DFT results

## bare C54-TiSi2(001), C atom (bonded to H and 2 C) of intact adsorbed pyrrole, coverage 0.64 per nm²
r2SCAN ΔSCF on r2SCAN+rVV10 geometries results
remark: its lab check passed, but had no case like this; the thin slab distorts; the surface is metastable, as it has a lower form
C 1s BE (vs. E_F, one-point calibration to experiment): 284.58 eV